Computed values

Within hybrid DFT (HSE06), a Ta atom occupying a Ga lattice site in InGaZnO4 (P2/m, No. 10) (chemically ordered cations, lowest-energy relaxed structure in each charge state) (remark: not checked against measurements) is found to have a relaxation volume (charge +2, Fermi level at the valence band top) of 12.7 Å³, a relaxation volume (charge +2, Fermi level at the conduction band bottom) of 20.1 Å³, a slope of the formation energy with tensile biaxial strain in the (001) plane (charge +2, Fermi level at the valence band top) of 98 meV/% and a slope of the formation energy with tensile strain under uniaxial stress along [100] (charge +2, Fermi level at the valence band top) of 16 meV/%.

Within rev-vdW-DF2//r²SCAN+rVV10, the reaction O-WF5* + H → O-WF4* + HF (ligand's removal by a hydrogen atom; following O-H* + WF6 → O-WF5* + HF; the grafted W is bonded to one O of the surface) on α-cristobalite SiO2(101) with 4.9 single silanols per nm² (1.63 nm² cell) (remark: not checked against measurements) is found to have a reaction energy (from the separated reactants to the separated products) of -0.90 eV, a reaction energy (from the separated reactants to the separated products, at the best site found) of -1.03 eV, a reaction energy (from the separated reactants to the adsorbed products, before desorption) of -0.98 eV and a desorption energy of the gaseous product of 0.08 eV.

The reaction FC6H4NH2 → C6H5FN* + H* (by N-H scission, opening one of the surface's Si-N bonds) on a-Si3N4 surface bearing 4.3 NH2 groups and 4.3 NH groups per nm² (1.16 nm² supercell) was studied in r²SCAN+rVV10 (remark: this method missed its lab check on barriers; a lower path may exist; its edge-sharing tetrahedra may be unusually reactive; one patch of a glass that a learned potential made; the adsorbed and transition states count from slightly different forms of the surface; the slab has a lower form), where its activation barrier (from the adsorbed state) equals 1.56 eV.

Within r²SCAN+rVV10, the reaction Ge2H6(g) → GeH3* + GeH3* (dissociative adsorption) at two neighbouring rebonded atoms at a step's foot (bare Si and bare Si) on otherwise H-covered Si(001)-2×1 with rebonded SB steps (4.73 nm² cell) (remark: not checked against measurements; other bonds change too; the product isn't quite the equation's) is found to have a reaction energy (from the separated reactants to the product) of -1.36 eV.

Lu-doped layered hexagonal AlN (16.7% of cation sites, layers held flat) (-3% biaxial strain relative to the wurtzite phase's (0001) plane, one Al40Lu8N48 SQS cell) was studied in DFT (LDA) (remark: not checked against measurements), where its lattice constant a equals 3.093 Å and its lattice constant c equals 4.725 Å.

the gas-phase dissociative electron attachment e⁻ + InMe(OMe) → In(OMe) + CH3⁻ was studied in ωB97M-V//ωB97X-D3(BJ) (remark: not checked against measurements), where its thermochemical threshold energy at 0 K equals 0.61 eV.

Pt_5 cluster adsorbed on Ag(111) (most favorable lying-down configuration) was studied in r²SCAN+rVV10, where its shortest Pt-Pt distance within the cluster equals 2.52 Å, its shortest distance to a surface Ag atom equals 2.62 Å, its net Bader charge on the cluster equals -1.07 e, its net Hirshfeld spin moment on the cluster equals 0.0 μB and its adhesion energy against the free cluster frozen in this shape (positive if bound) equals 9.75 eV.

zincblende Al0.67Sc0.33N doped with O on 6.25% of anion sites and compensated by vacancies on 2.08% of cation sites (fully relaxed Al31Sc16N45O3 supercell, one special quasi-random structure) was studied in r²SCAN+rVV10, where its effective coordination number of Al equals 4.0, its mean bond length of Al equals 1.901 Å, its effective coordination number of Sc equals 4.0, its mean bond length of Sc equals 2.073 Å, its effective coordination number of N equals 3.8 and its mean bond length of N equals 1.948 Å.

Within CCSD(T)//PBE0-D3(BJ), the gas-phase reaction SiMe3(SiH3) → SiMe3 + SiH3 is found to have a bond dissociation enthalpy at 298 K of 325.8 kJ/mol.

AlCl* dissociation to Al* and Cl* on the Rh(111) surface was studied in r²SCAN+rVV10//rev-vdW-DF2 (remark: the same calculation in rev-vdW-DF2 missed its lab check; the slab's lower magnetic state isn't used), where its activation barrier from the adsorbed reactant equals 0.95 eV and its energy of the transition state relative to the gas-phase reactant equals -2.91 eV.

The reaction O-H* + Ru(tmm)(CO)3 → O-Ru(CO)3(tmm·H)* (Ru(tmm)(CO)3 = tricarbonyl(trimethylenemethane)ruthenium) at a full inhibitor layer of ethanol (bound by EtOH + OH* → C2H5O* + H2O; 5.9 per nm²), less one molecule per cell, on a-HfO2 (6.7 OH/nm²) (1.19 nm² supercell) was studied in optB88-vdW//r²SCAN+rVV10 (remark: not checked against measurements; from a constrained structure, not a true saddle; one patch of a glass that a learned potential made), where its transition-state energy (relative to the separated reactants) equals 1.54 eV, its activation barrier (from the adsorbed state) equals 2.35 eV and its shift of the transition-state energy by the inhibitor (inhibited less uninhibited surface, each at its best site) equals 1.28 eV.

Within optB88-vdW//rev-vdW-DF2, SiI2CH3 adsorbed on Si-terminated hexagonal MoSi2(10-11) (remark: the same calculation in rev-vdW-DF2 missed its lab check; the surface itself rearranges) is found to have a formation energy (against CH4(g), SiH4(g), HI(g) and H2(g)) of -2.47 eV.

Within PBE0-D3(BJ), gaseous WMeCl5 is found to have a W-C distance (centre to ligand) of 2.144 Å, a shortest W-Cl distance (centre to ligand) of 2.264 Å, a longest W-Cl distance (centre to ligand) of 2.345 Å, an intrinsic atomic orbital charge on the central W of 1.39 e and a Bader charge on the central W of 2.49 e.

Within HSE06 (partly with r²SCAN force constants) + T-matrix and Boltzmann transport, a Mg atom occupying an Al lattice site in sapphire (Al2O3) (defects of charge -1 at 1×10²⁰ cm⁻³, no scattering by free electrons or holes, mean over crystal directions) (remark: the same calculation in r2SCAN missed its lab check on dopants that give free carriers; the defect's scattering is probably a little low) is found to have a reduction of the lattice thermal conductivity at 300 K of 3.6 % and an added thermal resistivity at 300 K of 1.0 m K/kW.

Within r²SCAN+rVV10, La,Ce-codoped polar orthorhombic (Pca2_1) Hf0.5Zr0.5O2 with La on 12.5% and Ce on 6.25% of the cation sites and compensating vacancies on 3.12% of the O sites (no applied stress, random alloy modelled by one Hf13Zr13La4Ce2O62 SQS, single-domain, axis convention: 1 the longest axis, 3 parallel to P on the fluorite-referenced branch) (remark: the polar phase is strongly distorted) is found to have a clamped-ion piezoelectric constant e33 of 0.40 C/m², an internal-strain part of the piezoelectric constant e33 of -1.11 C/m² and a clamped-ion elastic constant C33 of 410 GPa.

Within r²SCAN ΔSCF, a Mo atom (bonded to 13 Mo at 2.54 to 3.31 Å; 2.3 Å into the electrode from the electrode's outer plane) in a stack of amorphous Al2O3 between Mo(110) electrodes with 6.2 more O per nm² (remark: atoms' shifts narrowly missed their lab check; one small model of the interface; the stack has a lower, rebuilt form) is found to have a core-level Mo 3d5/2 binding energy (from the Fermi level, calibrated to one measured line) of 228.15 eV and a core-level Mo 3d binding-energy shift (relative to the mean line inside the electrode) of 0.08 eV.